{"compound": "P-3m1 CaZn2P2(0001)/F-43m CdS(111)A interface", "method": "r²SCAN+rVV10 with HSE06 band edges", "VBO (CaZn2P2 − CdS) [eV]": 1.52, "CBO (CaZn2P2 − CdS) [eV]": 0.909}
{"compound": "P63/mmc Ti(10-10) on I4/mmm Sr4P2O(101)", "method": "r²SCAN+rVV10", "remark": "this method failed a lab check: work of separation", "interface separation energy [J/m²]": 1.87}
{"compound": "Cmcm CaAg(010) on P63/mmc Zr2N2S(0001)", "method": "r²SCAN+rVV10 with HSE06 band edges", "remark": "this method failed a lab check: a barrier's change between two metals on one substrate", "n-type SBH [eV]": -0.246, "p-type SBH [eV]": 1.68}
{"compound": "Au(111) on YAlO3(100) (orthorhombic perovskite structure)", "method": "r²SCAN+rVV10", "remark": "this method failed a lab check: a work of adhesion's change between two substrates", "work of interfacial separation per unit area [J/m²]": 0.980, "metal–substrate work of adhesion W_a (not exceeding 2σ_metal) [J/m²]": 0.976, "angle of contact [deg]": 102}
{"compound": "Pmmn CuTe(001) on Cmcm Ca3VN3(010), fit 2", "method": "r²SCAN+rVV10", "minimum interfacial distance [Å]": 3.26, "potential step due to the interface dipole [eV]": 2.09}
{"compound": "Fm-3m TbTe(100) on F-43m GaAs(110)", "method": "r²SCAN+rVV10", "remark": "this method failed a lab check: work of separation", "interface separation energy [J/m²]": 0.972}
{"compound": "Im-3m V(110) on a R-3m HgIn(11-20) substrate", "method": "r²SCAN+rVV10", "interface separation energy [J/m²]": 2.74, "minimum interfacial distance [Å]": 2.78, "contact potential difference [eV]": 1.02}
{"compound": "R-3m AgInO2(01-12) on a Fm-3m CaO(100) substrate", "method": "r²SCAN+rVV10", "interface separation energy [J/m²]": 1.66, "minimum interfacial distance [Å]": 2.21, "potential step due to the interface dipole [eV]": 1.67}
{"compound": "I4/mmm Tb2O2Te(101) on a Pmc21 AlInN2(010) [wurtzite (10-10)] substrate", "method": "r²SCAN+rVV10", "interface separation energy [J/m²]": 1.30, "minimum interfacial distance [Å]": 2.20, "potential step due to the interface dipole [eV]": -1.64}
{"compound": "BeSe", "space_group": "P63/mmc", "method": "r2SCAN meta-GGA", "E_f [eV atom⁻¹]": -0.37}
{"compound": "ordered GaSb0.25As0.75", "space_group": "P-43m", "method": "r²SCAN+rVV10", "bulk elastic modulus [GPa]": 69}
{"compound": "ordered Mg0.5Hg0.5SnP2", "space_group": "I-4", "method": "r2SCAN meta-GGA", "volumetric mass density [g/cm³]": 4.83, "energy relative to competing phases [meV per atom]": 36, "cohesive energy E_c [eV atom⁻¹]": 2.99}
{"compound": "Fddd TiSi2(010) on an Imm2 Cu2SnTe3(101) substrate, fit 2", "method": "r²SCAN+rVV10", "interface separation energy [J/m²]": 1.41, "minimum interfacial distance [Å]": 2.30, "contact potential difference [eV]": 0.0965}
{"compound": "Ibam SiSe2(010) on Cmcm Sr2Ta2O7(010)", "method": "r²SCAN+rVV10 with HSE06 band edges", "VBO (SiSe2 − Sr2Ta2O7) [eV]": 0.926, "CBO (SiSe2 − Sr2Ta2O7) [eV]": -0.775}
{"compound": "P63/mmc Ti(10-10)/Pn-3m SiC2N4(100) Schottky contact", "method": "r²SCAN+rVV10 with HSE06 band edges", "remark": "this method failed a lab check: a barrier's change between two metals on one substrate", "n-type SBH [eV]": 2.59, "p-type SBH [eV]": 2.98}
{"compound": "Fm-3m PbS(100) on a F-43m ScPdSb(100) substrate", "method": "r²SCAN+rVV10", "interface separation energy [J/m²]": 1.00, "minimum interfacial distance [Å]": 2.51, "potential step due to the interface dipole [eV]": -0.695}